Computed values

With evGW0 from r²SCAN, we obtain for Ca2Si in Fm-3m an Eg^dir (evGW₀) of 1.46 eV. Experimentally, Ca2Si (Pnma) has a band gap of 0.9 eV (298 K). Calculations on Sc(SO4)Br in C2/c with evGW0 from r²SCAN yield an Eg^dir (evGW₀) of 7.35 eV.